## YCu₄Si₂ [Cmmm], (111) face
r2SCAN results
E_vac − EF: 4.14 eV

## Sc₃PN [Cmcm], (011) face
r2SCAN results
E_vac − EF: 3.30 eV

## MoSi2-type Au₂Al, (110) face
r²SCAN+rVV10 results
E_vac − EF: 4.84 eV

## Y₂ScRu [Pnma], (010) face
r2SCAN results
E_vac − EF: 2.70 eV

## NaPt₄Ga₂ [P4₂/mnm], (100) face
r2SCAN results
E_vac − EF: 3.91 eV

## CuPN₂ [I4̄2d], (102) face
r²SCAN+rVV10 results
E_vac − EF: 5.54 eV

## LiRhAl₂ [Fm3̄m], (311) face
r2SCAN results
E_vac − EF: 3.85 eV

## La₃AuN [Pnma], (001) face
r2SCAN results
E_vac − EF: 2.33 eV

## TaW3 [Immm], (112) surface
r2SCAN results
E_vac − EF: 4.77 eV

## full-Heusler Co₂FeAl, (331) face
RPBE results
E_vac − EF: 4.27 eV

## ordered Hf₀.₂₅Ti₀.₇₅ [P6₃/mmc], (0001) face
r2SCAN results
E_vac − EF: 4.43 eV

## HfNbSi [P4/nmm], (111) face
r2SCAN results
E_vac − EF: 4.32 eV